DFT results

We ran DFT-r2SCAN on RbCdBe₂F₈ (space group C2/m) and found that its net magnetic moment is 0.08 μB/atom.
We ran DFT-r2SCAN on MnIr₂Zn (space group Fm3̄m) and found that its net magnetic moment is 0.00 μB/atom.
We ran r²SCAN+U on Ag₂CuF₅ (space group Pbam) and found that its net magnetic moment is 0.25 μB/atom.
When TiV₄Ga (space group Cmmm) is calculated with DFT-r2SCAN, the net magnetic moment is 0.00 μB/atom.
We ran DFT-r2SCAN on TlBa2PuO6 (space group C2/m) and found that its net magnetic moment is 0.00 μB/atom.
When La₆FeSn₂ (space group Fm3̄m) is calculated with DFT-r2SCAN, the net magnetic moment is 0.00 μB/atom.
We ran DFT-r2SCAN on Rb₃U₂PuO₉ (space group P3̄m1) and found that its net magnetic moment is 0.00 μB/atom.
When CuPdRh₂O₆ (space group Cmmm) is calculated with DFT-r2SCAN, the net magnetic moment is 0.26 μB/atom.
We ran r²SCAN+U on SrBi₄Cu₃O₁₂ (space group Im3̄) and found that its net magnetic moment is 0.00 μB/atom.
We ran r²SCAN+U on BiCr₃(BO₃)₄ (space group R32) and found that its net magnetic moment is 0.45 μB/atom.
When Sr₂CuF₈ (space group C2/m) is calculated with DFT-r2SCAN, the net magnetic moment is 0.09 μB/atom.
When CsRb₂NpBr₈ (space group P2/m) is calculated with r²SCAN+rVV10, the net magnetic moment is 0.00 μB/atom.
When CoPd₃Ge₄ (space group Pm) is calculated with DFT-r2SCAN, the net magnetic moment is 0.00 μB/atom.
We ran r²SCAN+U on BaSrYWO₆ (space group P1̄) and found that its net magnetic moment is 0.00 μB/atom.
When BiAlCrO₆ (space group P4₂nm) is calculated with DFT-r2SCAN, the net magnetic moment is 0.00 μB/atom.
When Y₂Cr₄Co₃C₃ (space group C2/c) is calculated with DFT-r2SCAN, the net magnetic moment is 0.92 μB/atom.
When CeAgTeSe (space group R3̄m) is calculated with r²SCAN+rVV10, the net magnetic moment is 0.00 μB/atom.
We ran DFT-r2SCAN on V₂MoPd (space group P4/mmm) and found that its net magnetic moment is 0.00 μB/atom.
When W6Mn7 (space group R-3m) is calculated with DFT-r2SCAN, the net magnetic moment is 0.00 μB/atom.
When MgMnSnO4 (space group Imma) is calculated with r²SCAN+U, the net magnetic moment is 0.00 μB/atom.
We ran DFT-r2SCAN on LaY₂ScO (space group P4/mmm) and found that its net magnetic moment is 0.00 μB/atom.
When Ti₄AuGeC₂ (space group P6̄m2) is calculated with DFT-r2SCAN, the net magnetic moment is 0.00 μB/atom.
We ran r²SCAN+rVV10 on Tl₃GaCr₂Te₆ (space group C2/m) and found that its net magnetic moment is 0.50 μB/atom.
We ran r²SCAN+rVV10 on Ra₂VSe₄ (space group P2₁/m) and found that its net magnetic moment is 0.00 μB/atom.
We ran r²SCAN+U on MgInNpBr6 (space group P-31c) and found that its net magnetic moment is 0.44 μB/atom.
We ran r²SCAN+U+rVV10 on KBa₂CrCl₈ (space group P1̄) and found that its net magnetic moment is 0.00 μB/atom.
When Y7OsBr12 (space group R-3) is calculated with r²SCAN+rVV10, the net magnetic moment is 0.05 μB/atom.
We ran DFT-r2SCAN on Sc₆CuSb₂ (space group P6̄2m) and found that its net magnetic moment is 0.59 μB/atom.
We ran DFT-r2SCAN on Fe (space group Cmcm) and found that its net magnetic moment is 2.79 μB/atom. Measurements on Fe (phase not stated) find a saturation moment per atom of 2.22 μB (bulk crystalline).
When CsLiRuF₆ (space group P312) is calculated with DFT-r2SCAN, the net magnetic moment is 0.22 μB/atom.
When Rb₂(O₂)₂Cl (space group P4₂/mnm) is calculated with r²SCAN+rVV10, the net magnetic moment is 0.43 μB/atom.
When In2NpBr4Cl2 (space group C2/m) is calculated with r²SCAN+rVV10, the net magnetic moment is 0.33 μB/atom.